{"compound": "Ca2ZnIn5", "space_group": "I4/mmm", "method": "DFT-r2SCAN", "shortest Ca–In bond length [Å]": 3.26, "shortest Ca–Zn bond length [Å]": 3.26, "NN In–In separation [Å]": 3.26}
{"compound": "Sr5In5Sn", "space_group": "P-6m2", "method": "DFT-r2SCAN", "NN In–In separation [Å]": 2.93, "shortest Sr–In bond length [Å]": 3.25, "shortest Sr–Sn bond length [Å]": 3.51}
{"compound": "Cu6La12O25", "space_group": "C2", "method": "DFT-r2SCAN", "shortest Cu–O bond length [Å]": 1.89, "shortest La–O bond length [Å]": 2.32}
{"compound": "AuPd2Sc", "space_group": "Pmmn", "method": "DFT-r2SCAN", "shortest Pd–Au bond length [Å]": 2.81, "shortest Sc–Pd bond length [Å]": 2.83}
{"compound": "Tl2SeS4", "space_group": "C2/m", "method": "r²SCAN+rVV10", "NN S–S separation [Å]": 2.06, "shortest Se–S bond length [Å]": 2.55, "shortest Tl–S bond length [Å]": 3.17}
{"compound": "Zn7PtBa2", "space_group": "P-4m2", "method": "DFT-r2SCAN", "shortest Pt–Zn bond length [Å]": 2.57, "NN Zn–Zn separation [Å]": 2.57, "shortest Ba–Zn bond length [Å]": 3.44}
{"compound": "InIrNiZr", "space_group": "F-43m", "method": "DFT-r2SCAN", "shortest Ni–In bond length [Å]": 2.78, "shortest Zr–Ir bond length [Å]": 2.78, "shortest Zr–Ni bond length [Å]": 2.78}
{"compound": "K4NaCuAs2", "space_group": "P63/mmc", "method": "r²SCAN+rVV10", "shortest Cu–As bond length [Å]": 2.29, "shortest Na–Cu bond length [Å]": 3.22, "shortest K–As bond length [Å]": 3.26}
{"compound": "TlYLi2", "space_group": "Fm-3m", "method": "DFT-r2SCAN", "shortest Li–Tl bond length [Å]": 2.95, "shortest Li–Y bond length [Å]": 2.95}
{"compound": "Cs2OsBr2Cl4", "space_group": "I4/mmm", "method": "r²SCAN+rVV10", "shortest Os–Cl bond length [Å]": 2.34, "shortest Os–Br bond length [Å]": 2.51, "shortest Cs–Cl bond length [Å]": 3.63}
{"compound": "SrAuIn", "space_group": "Pnma", "method": "DFT-r2SCAN", "shortest Au–In bond length [Å]": 2.88, "shortest Sr–Au bond length [Å]": 3.23}
{"compound": "InPd6Ge", "space_group": "P4/mmm", "method": "DFT-r2SCAN", "shortest Pd–Ge bond length [Å]": 2.73, "NN Pd–Pd separation [Å]": 2.73, "shortest Pd–In bond length [Å]": 2.80}